DFT results

crystal & symmetry & functional & result & measured \\
\hline
Li$_2$PbGeS$_4$ & I$\bar{4}$2m & r2SCAN meta-GGA & maximum eigenvalue of the hole effective-mass tensor 0.93 m_0; separation ΔE between the top valence band and the next lower band at the hole band edge 0.81 eV; closest approach in energy of the next band to the lowest conduction band in the vicinity of the CBM 0.28 eV; closest approach in energy of the top valence band to the next lower band around the VBM 0.20 eV; energy separation between the CBM and the opposite-spin conduction band edge 0.00 eV; energy separation between the VBM and the opposite-spin valence band edge 0.00 eV & - \\
ZrZnGe & I4/mmm & phonons alone in r²SCAN, at 300 K & mean free path of conduction electrons at room temperature with the r2SCAN meta-GGA 6.8 nm & - \\
Ca$_2$CdBiAs & Cmc2$_1$ & r²SCAN with spin-orbit coupling & r2SCAN+SOC band gap 0.46 eV & - \\
Ti$_2$NbGeC$_2$ & P6$_3$/mmc & r2SCAN meta-GGA & mean atomic volume 12.7 Å3/atom & - \\
RbBiSe$_2$ & R$\bar{3}$m & r²SCAN+rVV10 & ρ$_{calc}$ 5.94 g cm⁻³; energy relative to competing phases -43 meV per atom; cohesive energy per atom 3.11 eV per atom & - \\
Mg$_3$GeSe$_4$ & R3m & r²SCAN+rVV10, averaged at 300 K & direction-averaged hole mass 0.04 m_0 & - \\
Mg$_4$HfAl$_3$B$_4$ & P$\bar{6}$m2 & r2SCAN meta-GGA & α$_{sol}$ (flat surface) 17 %; plasmonic quality factor −ε$_1$/ε$_2$ at 532 nm 1.81; R at 532 nm 83 %; daylight transmittance at a film thickness of 10 nm 20 % & - \\
NaMo2S4 & P2/c & r2SCAN meta-GGA & ρ$_{calc}$ 4.41 g cm⁻³; energy relative to competing phases 206 meV per atom; cohesive energy per atom 4.27 eV per atom; density of states at the Fermi level 0.46 per eV per atom & - \\
orthorhombic LiMgN & - & r2SCAN meta-GGA & ρ$_{calc}$ 2.43 g cm⁻³; cohesive energy per atom 3.47 eV per atom & LiMgN (antifluorite type): density = 2.41 g/cm³ \\
Rb2SBr6 & Fm-3m & G0W0@r²SCAN (with r²SCAN's spin-orbit coupling added) & calculated spin-orbit-corrected G0W0 minimum direct gap 2.86 eV; calculated direct QP gap minus fundamental QP gap (G_0W_0, SOC included) 0.25 eV & - \\
Na$_2$CaCdSb$_2$ & Pmc2$_1$ & r2SCAN meta-GGA & ρ$_{calc}$ 4.44 g cm⁻³; energy relative to competing phases 64 meV per atom; cohesive energy per atom 2.42 eV per atom & - \\
BaSr2 & P-3m1 & r2SCAN meta-GGA & mean atomic volume 59.7 Å3/atom & - \\
Li8N2Te & I41md & HSE06 with spin-orbit coupling & HSE06 spin-splitting energy ΔE at the CBM 0.000 meV; energy gap E$_g$ from the HSE06 hybrid functional with spin–orbit interaction 3.34 eV; HSE06 share of the spin texture along one axis near the VBM 50 %; VBM spin splitting (HSE06) 2 meV; Δ$_{SO}$ (HSE06+SOC) 0.248 eV; HSE06 Rashba coefficient α$_R$ at the CBM 0.02 eV Å & - \\
NaCaYSe3 & Imm2 & r²SCAN+rVV10 & m*$_{DOS}$,e 0.57 m_0; electron effective mass in the lightest direction 0.27 m_0; largest principal value of the conduction-band effective mass tensor 1.66 m_0; CB to CB+1 separation ΔE at the CBM k-point 1.46 eV; m*$_{DOS}$,h 0.72 m_0; lowest hole effective mass in any crystal direction 0.38 m_0 & - \\
Hg$_3$SbO$_2$F$_6$ & R$\bar{3}$m & r²SCAN+rVV10 & calculated band gap E$_g$ 0.00 eV & - \\
In3PTe2 & R3m & r2SCAN meta-GGA & electron effective mass in the lightest direction 0.13 m_0; largest principal value of the conduction-band effective mass tensor 0.19 m_0; m*$_{DOS}$,e 0.14 m_0; CB to CB+1 separation ΔE at the CBM k-point 0.65 eV; closest approach in energy of the next band to the lowest conduction band in the vicinity of the CBM 0.61 eV; lowest hole effective mass in any crystal direction 0.17 m_0 & - \\
NbNiP$_8$ & P$\bar{3}$1c & a learned potential, on a structure that the potential relaxed and DFT didn't & volume after relaxation with a machine-learning interatomic potential instead of DFT 15.05 Å3/atom; ΔE$_f$ with both energy and relaxation from an ML potential instead of DFT -0.382 eV per atom; energy relative to competing phases from a machine-learning potential, on a geometry optimized with the potential but not with DFT -6 meV per atom & - \\
Cs$_4$PdPb$_2$H$_8$ & P$\bar{3}$m1 & r2SCAN meta-GGA & ρ$_{calc}$ 4.45 g cm⁻³; energy relative to competing phases 39 meV per atom; cohesive energy per atom 2.32 eV per atom; density of states at the Fermi level 0.15 per eV per atom & - \\
CsNbN$_2$ & I$\bar{4}$2d & HSE06 hybrid DFT & calculated band gap E$_g$ 2.67 eV & - \\
Cs$_2$Hf$_2$O$_5$ & C2/m & r²SCAN+rVV10 & ρ$_{calc}$ 6.50 g cm⁻³; cohesive energy per atom 6.31 eV per atom & - \\
Rb$_2$ThO$_3$ & C2/m & HSE06 hybrid DFT & calculated band gap E$_g$ 4.76 eV & - \\
SnClF & Pnma & r²SCAN+rVV10 & calculated band gap E$_g$ 3.66 eV & - \\
NaBiTe$_2$ & R$\bar{3}$m & HSE06 hybrid DFT & calculated band gap E$_g$ 1.58 eV & - \\
Cs$_{14}$Zr$_7$AsF$_{39}$ & P3 & PBE0 & mean atomic volume 21.6 Å3/atom & - \\